First-principles data

compound; space group; case; method; relative change in the (001) interplanar spacing [%]
tetragonal TlPd2Pt; P4/mmm; under biaxial strain of -0.8% in the (001) plane; r2SCAN; 1.236
tetragonal Co5USi3; P4/mmm; under biaxial strain of +1.5% in the (001) plane; PBEsol; -4.235
Fe6Cu3PdNi2; P4/mmm; -1.5% biaxial strain in the (001) plane; PBEsol; 1.732
Pb2SeS; P4/mmm; +0.75% biaxial strain in the (001) plane; r2SCAN; -0.181